According to r2SCAN+rVV10, 1-hexene adsorbed on clean ruthenium (0001) surface (1.01 nm² periodic slab model) has a closest approach of the molecule's C to any surface Ru atom of 2.14 Å, a largest adsorption-induced C–C bond stretch in the molecule of 10 % and a sum of the Bader net atomic charges over the adsorbed molecule of -0.34 e.